{"compound": "Sc8Te", "space_group": "P-62m", "method": "MS-B86bl", "electronic DOS in a window of about ±0.4 eV centered on the Fermi energy [states/eV per atom]": 1.023}
{"compound": "VNiGa2", "space_group": "P4/mmm", "system": "(110) surface, 3.8 Å film", "method": "PBEsol", "electronic DOS in a window of about ±0.2 eV centered on the Fermi energy [states/eV per atom]": 0.792}
{"compound": "W₂B₃ (100)", "space_group": "Imm2, #44", "system": "9.1 Å thick", "method": "r2SCAN", "specific surface energy [J/m2]": 3.48}
{"compound": "Si₆CGe₅", "space_group": "Pm, #6", "system": "neutral point defect Cᵢ, 24 atoms per supercell", "method": "HSE06", "remark": "doubtful: the average over energy may be far from the value at the Fermi level itself, and can even change the other way", "electronic DOS in a window of about ±0.4 eV centered on the Fermi energy [states/eV per atom]": 0.030}
{"compound": "VMo₄Ge₃ (101)", "space_group": "I4/mcm, #140", "system": "4.3 Å thick", "method": "r2SCAN", "specific surface energy [J/m2]": 1.70}
{"compound": "HfNiAuAl (101̄0)", "space_group": "P3̄m1, #164", "system": "7.3 Å thick", "method": "WC", "remark": "doubtful: it includes the strain energy of another functional's geometry", "specific surface energy [J/m2]": 2.42}
{"compound": "MoCo₈ (101)", "space_group": "I4/mmm, #139", "system": "12.7 Å thick", "method": "PBEsol", "remark": "doubtful", "electronic DOS in a window of about ±0.2 eV centered on the Fermi energy [states/eV per atom]": 1.303, "near-E_F spin polarization [%]": -52.32, "maximum site-projected spin moment [Bohr magnetons]": 1.647}
{"compound": "Hf2NbC3", "space_group": "P-3m1", "system": "(10-10) surface, 11.1 Å film", "method": "PBEsol", "electronic DOS in a window of about ±0.2 eV centered on the Fermi energy [states/eV per atom]": 0.344}
{"compound": "TiNi₅", "system": "(010) slab, thickness ~10 Å, Cu replacing the outermost Ni atoms", "method": "optB86b-vdW", "electronic DOS in a window of about ±0.2 eV centered on the Fermi energy [states/eV per atom]": 0.830}
{"compound": "Ge₂Si₃ (100)", "space_group": "C2/c, #15", "system": "slab thickness 8.7 Å, H-passivated", "method": "N12-SX", "computed minimum direct band gap [eV]": 2.673}
{"compound": "Cr₂Ru", "space_group": "Fd3̄m, #227", "system": "neutral point defect Cr_Ru, chromium-rich, 24 atoms/cell", "method": "MS2", "E_form [eV]": 1.60}
{"compound": "Co₄Ni₅ (100)", "space_group": "I4/mmm, #139", "system": "7.4 Å thick", "method": "r2SCAN+rVV10", "WF [eV]": 4.59}